Computed values

compound; symmetry; case; method; remark; result
β-gallium oxide; -; oxygen monovacancy complexed with gallium-site lithium (VO–LiGa), with the Ga site 6-coordinated by O (⟨d⟩ = 2.00 Å) and the O site 3-coordinated by Ga (⟨d⟩ = 1.87 Å), net spin moment 1 μ_B at q = -1, 0 μ_B at q = -2, q = -1 metastable; HSE06 + one-dimensional multiphonon theory; "one charge is never the lowest (negative U); the host also self-traps holes; from an extrapolated curve; other routes probably dominate; such values missed their lab check badly, and real capture can be far faster"; "direct nonradiative multiphonon hole capture cross section at T = 300 K, initial charge state -2 4.5e-18 cm²; direct nonradiative multiphonon hole capture cross section at T = 150 K, initial charge state -2 1.8e-18 cm²; direct nonradiative multiphonon hole capture cross section at T = 450 K, initial charge state -2 1.6e-17 cm²; nonradiative hole capture coefficient at 300 K, direct multiphonon emission, for a centre initially in charge state -2 2.7e-11 cm³/s; local Arrhenius activation energy of the cross-section for capturing a hole at charge -2, near 300 K 0.07 eV"
monoclinic ZrO2; P21/c; Si on Zr's site next to Si on Zr's site, charge -1, spin 1/2, about C1 symmetry, nucleus: Zr with 7 O at 2.07 to 2.26 Å, 3.37 Å from the atom with the most spin; PBEsol on HSE06 geometries; "hardly checked against measurements for such a metal; this charge is never the stable one; much of the isotropic part may be the PAW potential's error; the isotropic part is numerically unsure by about 3 MHz; the orbital term is left out, and may be large; the isotropic part lacks core polarization"; isotropic ⁹¹Zr HFCC 15.4 MHz